Calculated properties

compound & case & theory & result \\
\hline
α-cristobalite SiO2(101) with 4.9 single silanols per nm² & reaction O-HfCl3* + glycol → O-HfCl2(OCH2CH2OH)* + HCl (co-reactant's ligand exchange; following O-H* + HfCl4 → O-HfCl3* + HCl; the grafted Hf is bonded to one O and one OH of the surface), 1.63 nm² cell & r2SCAN+rVV10 & R(H-Cl) in the transition-state geometry, new bond 1.57 Å; R(Hf-O) in the transition-state geometry, new bond 2.04 Å; d(O–H) at the TS (bond cleaved) 1.18 Å; d(Hf–Cl) at the TS (bond cleaved) 3.56 Å; ν$_i$(TS), lower bound 100 cm⁻¹ \\
strained Si(001)-2x1:Cl (−3.0% in-plane, negative for compression) & reaction H(g) + Cl* → HCl(g) (abstraction by a radical) at a surface Si atom, 2.22 nm² surface cell & r2SCAN+rVV10 & R(H-Cl) in the transition-state geometry, new bond 1.68 Å; d(Si–Cl) at the TS (bond cleaved) 2.20 Å; ν$_i$(TS), lower bound 688 cm⁻¹ \\
hydroxylated anatase TiO2(001), with 4.7 terminal OH per nm² & reaction O-H* + O-TiCl3* → (O)2TiCl2* + HCl (later ligand exchange; following O-H* + TiCl4 → O-TiCl3* + HCl; the grafted Ti is bonded to one O and one OH of the surface), 1.28 nm² cell & r2SCAN+rVV10 & R(H-Cl) in the transition-state geometry, new bond 1.47 Å; d(O–H) at the TS (bond cleaved) 1.29 Å; d(Ti–Cl) at the TS (bond cleaved) 2.68 Å; ν$_i$(TS), lower bound 565 cm⁻¹ \\
otherwise H-terminated Ge(001)-2×1 with −1.5% in-plane strain & reaction Cl* + H* → HCl(g) (recombinative desorption; both atoms leave one Ge atom) with both atoms from the first of two neighbouring top atoms that aren't dimerised (GeH-Cl and GeH-H), 2.48 nm² surface cell & r2SCAN+rVV10 & R(H-Cl) in the transition-state geometry, new bond 1.58 Å; d(Ge–H) at the TS (bond cleaved) 1.70 Å; d(Ge–Cl) at the TS (bond cleaved) 2.68 Å; ν$_i$(TS), lower bound 685 cm⁻¹ \\